formula  symmetry  functional  real dielectric function ε_1(633 nm)  absorptive part ε_2 of the complex permittivity for 633 nm light
Mg-Ag-Sn compound Mg6Ag5Sn  Immm  r2SCAN  -24  22
Y-In compound YIn2  P6/mmm  r2SCAN  2.2  25
Ta2NbRh  Fm-3m  r2SCAN  17  55
Ta-Nb-Pd compound Ta5Nb6Pd  Immm  r2SCAN  -8.6  24
Y6Ni2In  Immm  r2SCAN  -5.1  17
Sr2Pt5Ge4 (strontium platinum germanide)  Fmmm  r2SCAN  -2.7  13
Ti-Mo compound TiMo5  C2/m  r2SCAN  -1.1  28
Mg-Ni-Cu-In compound Mg3Ni2CuIn3  P-62m  r2SCAN  -0.04  23
Cu4In3Sn  Pmm2  r2SCAN  -16  23
Ca-Cu compound CaCu2  P6/mmm  r2SCAN  -5.9  8.8
Y-Sc-Zr-Bi compound Y2ScZrBi4  P2/m  r2SCAN+rVV10  10  17
Mg4Zn2In5  P2/m  r2SCAN  -33  15
Ba-Ca-Pd compound BaCa3Pd  I4mm  r2SCAN+rVV10  -7.1  8.0
Zr-Cu compound Zr3Cu  Cmcm  r2SCAN  -4.3  24
K2LiMnCl6 (potassium lithium manganese chloride)  P-3m1  r2SCAN+U+rVV10  1.9  0.53
Ti8C4O3  C2/m  r2SCAN  -4.1  15
HfAgAu  I4mm  r2SCAN  10  18
CuGe2Te4  P-42m  r2SCAN+rVV10  10  14
CeNi2P2  I4/mmm  r2SCAN  -3.3  17
Ni6AuZnN2 (nickel gold zinc nitride)  Fm-3m  r2SCAN  1.2  8.3
Cs-Ga-Bi compound CsGa2Bi2  I4/mmm  r2SCAN+rVV10  6.1  14
Sc-Mg-Cu compound Sc2Mg3Cu2  Cmmm  r2SCAN  -16  13
ThCr2Si2-type KNi2Se2  -  r2SCAN  3.7  5.3
Sr2InGe2 (strontium indium germanide)  P4/mbm  r2SCAN  -1.0  19
Ti-Zn-In compound Ti2ZnIn  P4/mmm  r2SCAN  2.3  19
Pt5InAs (platinum indium arsenide)  P4/mmm  r2SCAN  -1.9  35
Nb2WB2  P4/mbm  r2SCAN  4.0  24
LaInGe  Cmcm  r2SCAN  7.3  21
Sr2Ir5Ge4 (strontium iridium germanide)  Fmmm  r2SCAN  -2.6  14
Eu3HgO (europium mercury oxide)  Pm-3m  r2SCAN+rVV10  1.1  10
Hf3ZrSn2C2 (hafnium zirconium tin carbide)  P3m1  r2SCAN  3.4  16
Ag-Al compound Ag5Al7  Amm2  r2SCAN  -24  24